First-principles data

Sr<sub>2</sub>Ca<sub>3</sub>As<sub>4</sub> (space group P2<sub>1</sub>/c) was studied in r2SCAN+rVV10, where its linear pressure coefficient of E<sub>g</sub> equals -30.5 meV/GPa, its calculated band gap volume deformation potential equals 1.47 eV, its calculated V(∂E<sub>g</sub>^dir/∂V) equals 1.57 eV and its B equals 48.2 GPa.

Nb<sub>2</sub>AuC (space group R3m) was studied in r2SCAN, where its N(E<sub>F</sub>) with SOC equals 0.69 per eV per atom.

NbNiIrAl (space group I-4m2) was studied in r2SCAN, where its closest Nb–Ir contact distance equals 2.67 Å, its closest Nb–Ni contact distance equals 2.67 Å and its closest Ni–Al contact distance equals 2.67 Å.

Within r2SCAN+rVV10, ordered In<sub>0.5</sub>Al<sub>0.5</sub>F<sub>2</sub> (space group C2/m) is found to have a hole DOS mass m<sub>dh</sub> of 2.0 m0, a N<sub>v</sub> at 300 K of 6.9e+19 cm^-3 and a VB1–VB2 splitting of 2.99 eV.

LiBaGaAs<sub>2</sub> (space group C2/m) was studied in r2SCAN, where its occupied As 4s band centre relative to the VBM equals -10.31 eV, its per-atom electron population of the occupied As(4p) states equals 4.3 and its occupied As 4p band centre relative to the VBM equals -2.15 eV.

Within r2SCAN, FeZnGe<sub>4</sub> (space group I4/mcm) is found to have an average Bader charge of Fe of -0.06 e, an average Bader charge of Zn of 0.33 e and an average Bader charge of Ge of -0.07 e.

IrPd2Bi4 (space group C2/m) was studied in r2SCAN, where its volume equals 24 Å³ per atom.

Within r2SCAN, Ca2AuAl7 (space group P4mm) is found to have an enthalpy of formation of -0.4 eV/atom.

GdZn<sub>3</sub>As<sub>3</sub> (space group P6<sub>3</sub>/mmc) was studied in r2SCAN, where its enthalpy of formation equals -0.7 eV/atom.

Hf<sub>2</sub>ZrIn<sub>3</sub> (space group Cmmm) was studied in r2SCAN, where its ε<sub>2</sub>^inter(0.5 eV) equals 27, its ε<sub>2</sub>^inter(0.75 eV) equals 19, its ε<sub>2</sub>^inter(1 eV) equals 13, its ε<sub>2</sub>^inter(1.25 eV) equals 15, its ε<sub>2</sub>^inter(1.5 eV) equals 20 and its ε<sub>2</sub>^inter(2 eV) equals 18.

Cs<sub>2</sub>SiTeSeS (space group C2/m) was studied in r2SCAN+rVV10, where its occupied Te 5p band centre relative to the VBM equals -0.96 eV, its per-atom electron population of the occupied Se(4p) states equals 4.9, its occupied Se 4p band centre relative to the VBM equals -1.55 eV, its per-atom electron population of the occupied S(3p) states equals 4.7 and its occupied S 3p band centre relative to the VBM equals -3.26 eV.

Within r2SCAN+U, Ac<sub>2</sub>CoSnO<sub>6</sub> (space group C2/m) is found to have a hole effective mass along the b axis of 0.59 m0, a m<sub>h</sub>* (∥ c) of 0.79 m0 and a m<sub>h</sub>* normal to the bc plane of 32 m0.

Within r2SCAN, Mg<sub>5</sub>AgIn<sub>8</sub> (space group I-4) is found to have an unscreened Drude ħω_p of 4.79 eV, a minimum principal-axis bare plasma energy ħω_p,min of 4.54 eV, an energy of the lowest plasmon mode of 11.08 eV, a plasmonic figure of merit −ε′/ε″ at 633 nm of 1.3, a solar absorptance of an opaque sample of 18 % and a visible light transmittance of a 10 nm film of 14 %.

Within r2SCAN+U, MgVBO<sub>4</sub> (space group Cmcm) is found to have a closest B–O contact distance of 1.44 Å, a closest V–O contact distance of 1.94 Å and a closest Mg–O contact distance of 1.97 Å.

Within r2SCAN, Ni<sub>2</sub>CuZn<sub>6</sub> (space group P-3m1) is found to have a per-atom electron population of the occupied Ni(3d) states of 9.1, a centroid of the occupied Ni 3d PDOS (E<sub>F</sub> = 0) of -1.71 eV, a per-atom electron population of the occupied Cu(3d) states of 9.8, a centroid of the occupied Cu 3d PDOS (E<sub>F</sub> = 0) of -3.46 eV, a per-atom electron population of the occupied Zn(3d) states of 10 and a centroid of the occupied Zn 3d PDOS (E<sub>F</sub> = 0) of -7.75 eV.

PbReO<sub>4</sub>F (space group C2/m) was studied in r2SCAN+rVV10, where its volume equals 19 Å³ per atom.